Computed values

1. MgZn4S4Te in Imm2: HSE06 calculated lowest direct bandgap 2.179 eV
2. SrNbS<sub>3</sub> in Pm-3m: PBEsol+DMFT calculated energy gap 0.00 eV
3. C<sub>50</sub>H<sub>48</sub>N<sub>6</sub>S<sub>2</sub> in P-1: rVV10 ΔH<sub>f</sub> -0.04 eV atom⁻¹
4. Fe<sub>2</sub>Mg<sub>2</sub>OTe<sub>3</sub> in P-4m2, spins parallel: PBEsol cell volume per atom 22.1 Å³ per atom
5. W<sub>2</sub>MoSe<sub>4</sub>Te<sub>2</sub> in P3m1: HSE06+D3 a 3.334 Å, c-axis lattice parameter 20.88 Å, ρ 8.550 g/cm³, avg. NN distance r<sub>NN</sub> 2.576 Å, distance from molybdenum to the closest atom in its first coordination shell 2.672 Å, longest Mo–X distance (X = first-shell neighbor) 2.672 Å
6. TaMoCo<sub>3</sub>Ni<sub>3</sub> in Amm2: PBEsol compression modulus 270 GPa
7. double perovskite Sr2AlTaO6 in Fm-3m: mBJ calculated lowest direct bandgap 4.936 eV
8. tin tetrahydride in C2/c: GW (G₀W₀@r2SCAN) calculated lowest direct bandgap 8.141 eV
9. Cs4RbCuSb2 in R-3m, -1% uniaxial strain along [1-100]: HSE06 effective mass of electrons 0.20 m_0
10. W3Co2Al3 in P-62m: r²SCAN cell volume per atom 14.3 Å³ per atom
11. Cu<sub>2</sub>CoI<sub>4</sub> in Fmm2, +2.25% biaxial strain in the (001) plane: HLE16 strong optical absorption onset E<sub>onset</sub> at 10 μm⁻¹ 1.197 eV, 589 nm reflectivity 12.01 %, refractive index n (λ = 589 nm) 1.786, imaginary refractive index (589 nm) 0.598, refractive index n (λ = 193 nm) 2.173, imaginary refractive index (193 nm) 0.686
12. silver iron disulfide in P6<sub>3</sub>/mmc: LDA density of states within about 0.2 eV of the Fermi energy 0.941 states/eV per atom, spin polarization near E<sub>F</sub> -89.14 %, highest spin magnetic moment among all atomic sites 0.887 μB